DFT results

[HSE06 on r2SCAN geometries] amorphous InGaZnO4, O atom (bonded to 2 In, 1 Ga and 1 Zn; to 2 In and 1 Zn without the defect; 3.41 Å from the defect) at interstitial H (charge +1; as a hydroxyl; nearest metals Ga at 2.3 Å, Zn at 2.6 Å, In at 2.8 Å, In at 2.9 Å and In at 3.0 Å) (remark: such values missed their lab check; a learned potential made the glass; includes a lasting rearrangement of the glass): quadrupole coupling C_Q of ¹⁷O = 2.42 MHz
[LAK on r2SCAN geometries] amorphous In-Ga-Zn-O (In:Ga:Zn = 1:2:1), O atom (bonded to 2 In and 1 Ga; 1.62 Å from the defect) at an O vacancy holding two H (charge +2; as one H on metal and a hydroxyl; the missing O was bonded to 1 In, 2 Ga and 1 Zn; nearest metals Ga at 1.7 Å, Ga at 2.2 Å, In at 2.4 Å, Zn at 2.5 Å and Zn at 3.6 Å) (remark: such values missed their lab check; a learned potential made the glass): quadrupole coupling C_Q of ¹⁷O = 3.86 MHz